| formula | symmetry | system | method | cell volume per atom [Å³ per atom] |
|---|---|---|---|---|
| Mo3TiCN3 | #156 | -1.5% isotropic strain within the (11-20) plane | r2SCAN meta-GGA | 9.9 |
| ordered PbGe0.5Si0.5O4 | #115 | - | PET-OMat-S (machine-learned potential) | 26.2 |